compound; symmetry; theory; long-wavelength limit of the optical refractive index n∞; ε_inf; n at 589 nm; zero-frequency electronic birefringence Δn(0); birefringence at a wavelength of 589 nm; absorption threshold for vertical transitions at α = 1 μm⁻¹ [eV]
KAmGeS₄; P2₁; r2SCAN+rVV10 shifted to the HSE06 gap; 2.21; 4.89; 2.49; 0.150; 0.359; 2.08